First-principles data

Formula, Symmetry, Functional, K_0 [GPa]
Ti₄CN, "P2₁/c, monoclinic", r2SCAN, 205
orthorhombic lithium magnesium nitride, -, r2SCAN+rVV10, 105
CrMnB₃, "Cmcm, orthorhombic", r2SCAN, 233
Sc₅ZrCo₄, "P4/mmm, tetragonal", r2SCAN, 89
SrCu₂Ga, "R3̄m, rhombohedral", r2SCAN, 60
Gd₃SbO₃, "C2/m, monoclinic", r2SCAN, 101
Lu3Y, P63/mmc, r2SCAN, 46
HfMoMn, "Imma, orthorhombic", r2SCAN, 164
Mg₃In₂Se₆, "R3, rhombohedral", r2SCAN+rVV10, 35
Ca₂Sb₂S₅, "P2₁/c, monoclinic", r2SCAN+rVV10, 38
ScPdGa, "Pnma, orthorhombic", PBEsol, 115
Tb₃Be₂Ge₄, "C2/m, monoclinic", r2SCAN, 90